First-principles data

| compound | symmetry | functional | band center of the strongest IR absorption [1/cm] | integrated molar absorption coefficient of the strongest IR band [km/mol] | ΣI_IR [km/mol] | highest polar longitudinal optical phonon frequency [1/cm] |
|---|---|---|---|---|---|---|
| Ba$_2$Se$_5$Si | Cm | r2SCAN+rVV10 and r2SCAN | 464 | 286 | 1387 | 476 |
| BaMgO$_5$Y$_2$ | Immm | r2SCAN meta-GGA | 296 | 1711 | 6830 | 851 |
| ZnFeSn2O6 | P1 | r2SCAN+U and HSE06 | 466 | 952 | 6590 | 671 |
| FK$_3$O$_4$Se | I4/mcm | r2SCAN meta-GGA | 871 | 812 | 2352 | 918 |
| Cd$_2$Ru(CN)$_6$ (cadmium hexacyanoruthenate(II)) | P-31m | r2SCAN meta-GGA | 2052 | 5077 | 10779 | 2114 |
| Cs$_2$CoF$_6$ (caesium hexafluorocobaltate(IV)) | Fm-3m | r2SCAN+U and HSE06 | 626 | 958 | 1208 | 659 |
| Ca$_4$O$_5$Sr | C2/m | r2SCAN meta-GGA | 231 | 1543 | 6816 | 553 |
| Cu$_3$Mg$_2$O$_6$Sb | R-3c | r2SCAN meta-GGA | 651 | 2022 | 5733 | 774 |